Within MACE-MPA-0+D3(BJ) (machine-learned potential), the (001) facet of B1 YN (12.1 Å thick film) is found to have a surface energy of 1.52 J/m2.
Within MACE-MPA-0 (machine-learned potential), the (100) facet of tetragonal ordered Hf0.5Zr0.5O2 [I-4m2, tetragonal] (8.0 Å thick film) is found to have a surface energy of 0.84 J/m2.
As measured, TiO2 (rutile, P42/mnm) has a mean surface energy of 2.2 J/m² (calorimetry). The (110) surface of rutile TiO2 [P42/mnm] (13.0 Å film) was studied in DFT-PBE (remark: doubtful: it includes the strain energy of another functional's geometry), where its surface energy equals 0.32 J/m2.
Within DFT-PBE, the (010) facet of orthorhombic HfZrTiN3 [Imm2, orthorhombic] (6.7 Å thick film) is found to have a surface energy of 1.34 J/m2.
The (101) surface of MgHg2 [I4/mmm] (10.5 Å film) was studied in PBE+D3(BJ) (remark: doubtful: it includes the strain energy of another functional's geometry), where its surface energy equals 0.84 J/m2.
The (11-20) facet of rhombohedral HfTaCN [R3m, rhombohedral] (7.9 Å thick film) was studied in DFT-PBEsol, where its surface energy equals 3.30 J/m2.
Within DFT (LDA), the (110) facet of monoclinic CdBiS2Br [C2/m, monoclinic] (7.8 Å thick film) (remark: doubtful: it includes the strain energy of another functional's geometry) is found to have a surface energy of 0.42 J/m2.
Within DFT-PBE, the (001) facet of cubic CsI [Fm-3m, cubic] (7.6 Å thick film) (remark: doubtful: it includes the strain energy of another functional's geometry) is found to have a surface energy of 0.06 J/m2.
When ZnTe (F-43m) is measured, the surface energy is 0.56 J/m² ((110) face, fracture energy, fracture experiments). Within PET-OMAD-S (machine-learned potential), the (11-20) facet of hexagonal ZnTe [P63mc, hexagonal] (8.7 Å thick film) is found to have a surface energy of 0.28 J/m2.
Within DFT-PBEsol, the (0001) facet of hexagonal InC [P63/mmc, hexagonal] (5.0 Å thick film) is found to have a surface energy of 0.55 J/m2.
The (110) facet of tetragonal Co2PdNi2 [I4mm, tetragonal] (5.3 Å thick film) was studied in MACE-MPA-0 (machine-learned potential), where its surface energy equals 2.03 J/m2.
The (11-20) facet of trigonal ordered In0.75Al0.25N [P3m1, trigonal] (5.1 Å thick film) was studied in DFT-PBEsol, where its surface energy equals 1.51 J/m2.